Crystal & Symmetry & Theory & Remark & Result \\
\hline
ScHfAuZn & P4mm & optB88-vdW & - & formation enthalpy -0.50 eV per atom \\
manganese mercury selenide (MnHg$_{3}$Se$_{4}$) & P$\bar{4}$2m & r2SCAN meta-GGA & doubtful: the gap is so narrow that the bands may be crossed or inverted & calculated band gap 0.08 eV \\